{"compound": "defect complex of C_O and H near the interface of amorphous Al2O3 on amorphous InGaZn4O7", "system": "distance from interface 1 into the amorphous InGaZn4O7: 6.6 Å", "method": "DFT-HSE06", "remark": "one site in one model; one charge is only metastable; the glass itself may hold the carrier; the passivant doesn't stay bonded at the defect; includes a wider rearrangement of the stack; an unsure charge correction; its depth differs with its charge; this method missed its lab check", "defect level (+5/+4) above E_V of a-InGaZn4O7 [eV]": 3.37}